DFT results

We ran r2SCAN shifted to the HSE06 gap on tetragonal LiCmCl$_4$ (#88) and found that its long-wavelength index of refraction is 1.79, its ε$_∞$ is 3.21, its optical constant n at 589 nm is 1.82, its optical birefringence (λ → ∞) is 0.016, its birefringence at 589 nm is 0.017 and its constringence is 48. When monoclinic C$_3$H$_4$N$_2$OS (#14) is calculated with r2SCAN+rVV10 shifted to the HSE06 gap, the long-wavelength index of refraction is 1.82, the ε$_∞$ is 3.33, the optical constant n at 589 nm is 1.87, the optical birefringence (λ → ∞) is 0.414, the birefringence at 589 nm is 0.455 and the constringence is 27. We ran r2SCAN+rVV10 shifted to the HSE06 gap on C12H8Br2O2S (C2/c) and found that its long-wavelength index of refraction is 1.83, its ε$_∞$ is 3.34, its optical constant n at 589 nm is 1.88, its optical birefringence (λ → ∞) is 0.127, its birefringence at 589 nm is 0.151 and its constringence is 21. When rhombohedral cerium oxide fluoride is calculated with r2SCAN+U shifted to the HSE06 gap, the long-wavelength index of refraction is 1.82, the ε$_∞$ is 3.31, the optical constant n at 589 nm is 1.85, the optical birefringence (λ → ∞) is 0.029, the birefringence at 589 nm is 0.034 and the constringence is 35. We ran r2SCAN shifted to the HSE06 gap on monoclinic Ge$_2$O$_7$ScTm (#5) and found that its long-wavelength index of refraction is 1.80, its ε$_∞$ is 3.23, its optical constant n at 589 nm is 1.82, its optical birefringence (λ → ∞) is 0.034, its birefringence at 589 nm is 0.035 and its constringence is 50. We ran r2SCAN+rVV10 shifted to the HSE06 gap on MnH3C7O3 (P-1, #2) and found that its long-wavelength index of refraction is 1.91, its ε$_∞$ is 3.64, its optical constant n at 589 nm is 1.97, its optical birefringence (λ → ∞) is 0.147, its birefringence at 589 nm is 0.194 and its constringence is 19. We ran r2SCAN shifted to the HSE06 gap on monoclinic sodium copper palladium oxide Na$_2$CuPd$_2$O$_6$ (#12) and found that its long-wavelength index of refraction is 2.35, its ε$_∞$ is 5.51, its optical constant n at 589 nm is 2.50, its optical birefringence (λ → ∞) is 0.419, its birefringence at 589 nm is 0.534 and its direct absorption onset at α = 1 μm⁻¹ is 2.69 eV. We ran r2SCAN shifted to the HSE06 gap on CaGa2SnO6 (R3) and found that its long-wavelength index of refraction is 1.93, its ε$_∞$ is 3.72, its optical constant n at 589 nm is 1.97, its optical birefringence (λ → ∞) is 0.040, its birefringence at 589 nm is 0.041 and its constringence is 36. We ran r2SCAN shifted to the HSE06 gap on monoclinic calcium metaborate (#9) and found that its long-wavelength index of refraction is 1.68, its ε$_∞$ is 2.82, its optical constant n at 589 nm is 1.69, its optical birefringence (λ → ∞) is 0.034, its birefringence at 589 nm is 0.035 and its constringence is 74. We ran r2SCAN+rVV10 shifted to the HSE06 gap on C19H14F2O5 (P-1) and found that its long-wavelength index of refraction is 1.76, its ε$_∞$ is 3.10, its optical constant n at 589 nm is 1.82, its optical birefringence (λ → ∞) is 0.297, its birefringence at 589 nm is 0.366 and its constringence is 15. When Ba3TiMoO8 (R3m) is calculated with r2SCAN shifted to the HSE06 gap, the long-wavelength index of refraction is 1.94, the ε$_∞$ is 3.78, the optical constant n at 589 nm is 1.98, the optical birefringence (λ → ∞) is 0.023, the birefringence at 589 nm is 0.025 and the constringence is 34. When rhombohedral strontium yttrium rhodium oxide Sr$_3$YRhO$_6$ (#167) is calculated with r2SCAN shifted to the HSE06 gap, the long-wavelength index of refraction is 2.03, the ε$_∞$ is 4.12, the optical constant n at 589 nm is 2.08, the optical birefringence (λ → ∞) is 0.110, the birefringence at 589 nm is 0.123 and the constringence is 30. When monoclinic barium bismuth niobium oxide Ba$_2$BiNbO$_6$ (#12) is calculated with r2SCAN shifted to the HSE06 gap, the long-wavelength index of refraction is 2.26, the ε$_∞$ is 5.10, the optical constant n at 589 nm is 2.35, the optical birefringence (λ → ∞) is 0.017, the birefringence at 589 nm is 0.012 and the constringence is 17. We ran r2SCAN+U shifted to the HSE06 gap on trigonal rubidium manganese chromium fluoride RbMnCrF$_6$ (#149) and found that its long-wavelength index of refraction is 1.43, its ε$_∞$ is 2.06, its optical constant n at 589 nm is 1.44, its optical birefringence (λ → ∞) is 0.020, its birefringence at 589 nm is 0.022 and its constringence is 66. When IrH2Cl6 (C2/c) is calculated with r2SCAN+rVV10 shifted to the HSE06 gap, the long-wavelength index of refraction is 2.09, the ε$_∞$ is 4.35, the optical constant n at 589 nm is 2.13, the optical birefringence (λ → ∞) is 0.237, the birefringence at 589 nm is 0.673 and the direct absorption onset at α = 1 μm⁻¹ is 1.44 eV. We ran r2SCAN shifted to the HSE06 gap on orthorhombic calcium tantalum nitride CaTa$_2$N$_4$ (#63) and found that its long-wavelength index of refraction is 3.08, its ε$_∞$ is 9.46, its optical constant n at 589 nm is 3.46, its optical birefringence (λ → ∞) is 0.388, its birefringence at 589 nm is 0.783 and its direct absorption onset at α = 1 μm⁻¹ is 1.68 eV. When cubic copper indium chromium sulfide CuInCr$_4$S$_8$ (#216) is calculated with r2SCAN shifted to the HSE06 gap, the long-wavelength index of refraction is 2.93, the ε$_∞$ is 8.57, the optical constant n at 589 nm is 3.43, the direct absorption onset at α = 1 μm⁻¹ is 1.86 eV, the theoretical E$_{onset}$ − E$_g$ is 0.01 eV and the direct absorption onset at α = 10 μm⁻¹ is 2.44 eV. We ran r2SCAN+rVV10 shifted to the HSE06 gap on triclinic C$_8$H$_8$Ag$_2$N$_6$O$_{11}$Zn (#2) and found that its long-wavelength index of refraction is 1.77, its ε$_∞$ is 3.12, its optical constant n at 589 nm is 1.80, its optical birefringence (λ → ∞) is 0.217, its birefringence at 589 nm is 0.235 and its constringence is 32. We ran r2SCAN+rVV10 shifted to the HSE06 gap on C4H14N3O12S2Tb (P-1) and found that its long-wavelength index of refraction is 1.64, its ε$_∞$ is 2.68, its optical constant n at 589 nm is 1.66, its optical birefringence (λ → ∞) is 0.026, its birefringence at 589 nm is 0.028 and its constringence is 43. We ran r2SCAN+rVV10 shifted to the HSE06 gap on rhombohedral ClPbSeTl (#160) and found that its long-wavelength index of refraction is 2.76, its ε$_∞$ is 7.62, its optical constant n at 589 nm is 3.12, its optical birefringence (λ → ∞) is 0.039, its birefringence at 589 nm is 0.000 and its direct absorption onset at α = 1 μm⁻¹ is 1.77 eV. We ran r2SCAN shifted to the HSE06 gap on monoclinic AgO$_6$SbSr$_2$ (#14) and found that its long-wavelength index of refraction is 2.28, its ε$_∞$ is 5.18, its optical constant n at 589 nm is 2.56, its optical birefringence (λ → ∞) is 0.651, its birefringence at 589 nm is 1.040 and its direct absorption onset at α = 1 μm⁻¹ is 2.65 eV. When trigonal cesium barium plutonium chloride CsBaPuCl$_6$ (#163) is calculated with r2SCAN+rVV10 shifted to the HSE06 gap, the long-wavelength index of refraction is 1.57, the ε$_∞$ is 2.47, the optical constant n at 589 nm is 1.59, the optical birefringence (λ → ∞) is 0.029, the birefringence at 589 nm is 0.031 and the constringence is 55. We ran r2SCAN shifted to the HSE06 gap on cubic cesium vanadium nitride CsVN$_2$ (#227) and found that its long-wavelength index of refraction is 3.30, its ε$_∞$ is 10.9, its optical constant n at 589 nm is 3.15, its direct absorption onset at α = 1 μm⁻¹ is 1.28 eV, its theoretical E$_{onset}$ − E$_g$ is 0.02 eV and its direct absorption onset at α = 10 μm⁻¹ is 1.51 eV. We ran r2SCAN+rVV10 shifted to the HSE06 gap on orthorhombic C$_8$H$_{12}$MnN$_2$O$_4$S (#26) and found that its long-wavelength index of refraction is 1.66, its ε$_∞$ is 2.75, its optical constant n at 589 nm is 1.68, its optical birefringence (λ → ∞) is 0.085, its birefringence at 589 nm is 0.093 and its constringence is 44. When rhombohedral Cd$_4$S$_3$Te (#160) is calculated with r2SCAN+rVV10 shifted to the HSE06 gap, the long-wavelength index of refraction is 2.49, the ε$_∞$ is 6.18, the optical constant n at 589 nm is 2.63, the optical birefringence (λ → ∞) is 0.033, the birefringence at 589 nm is 0.106 and the direct absorption onset at α = 1 μm⁻¹ is 0.70 eV. We ran r2SCAN+rVV10 shifted to the HSE06 gap on monoclinic Cl$_2$GaH (#15) and found that its long-wavelength index of refraction is 1.74, its ε$_∞$ is 3.02, its optical constant n at 589 nm is 1.77, its optical birefringence (λ → ∞) is 0.033, its birefringence at 589 nm is 0.034 and its constringence is 40. We ran r2SCAN shifted to the HSE06 gap on Ba3PdAl10O20 (C2/m) and found that its long-wavelength index of refraction is 1.78, its ε$_∞$ is 3.16, its optical constant n at 589 nm is 1.81, its optical birefringence (λ → ∞) is 0.054, its birefringence at 589 nm is 0.063 and its constringence is 35. We ran r2SCAN+rVV10 shifted to the HSE06 gap on monoclinic Br$_2$O$_2$Sr (#12) and found that its long-wavelength index of refraction is 1.59, its ε$_∞$ is 2.52, its optical constant n at 589 nm is 1.61, its optical birefringence (λ → ∞) is 0.098, its birefringence at 589 nm is 0.103 and its constringence is 45. We ran r2SCAN shifted to the HSE06 gap on triclinic Fr$_4$O$_8$P$_2$Pd (#2) and found that its long-wavelength index of refraction is 1.68, its ε$_∞$ is 2.83, its optical constant n at 589 nm is 1.70, its optical birefringence (λ → ∞) is 0.113, its birefringence at 589 nm is 0.133 and its constringence is 42. When monoclinic potassium thallium palladium fluoride K$_2$TlPdF$_6$ (#12) is calculated with r2SCAN shifted to the HSE06 gap, the long-wavelength index of refraction is 1.79, the ε$_∞$ is 3.19, the optical constant n at 589 nm is 1.96, the optical birefringence (λ → ∞) is 0.046, the birefringence at 589 nm is 0.124 and the direct absorption onset at α = 1 μm⁻¹ is 2.29 eV. We ran r2SCAN shifted to the HSE06 gap on trigonal sodium strontium indium fluoride NaSrInF$_6$ (#163) and found that its long-wavelength index of refraction is 1.41, its ε$_∞$ is 1.98, its optical constant n at 589 nm is 1.41, its optical birefringence (λ → ∞) is 0.008, its birefringence at 589 nm is 0.009 and its constringence is 89. We ran r2SCAN+rVV10 shifted to the HSE06 gap on tetragonal Al$_2$SbSe$_4$ (#126) and found that its long-wavelength index of refraction is 2.79, its ε$_∞$ is 7.80, its optical constant n at 589 nm is 3.13, its optical birefringence (λ → ∞) is 0.298, its birefringence at 589 nm is 0.465 and its constringence is 5.3.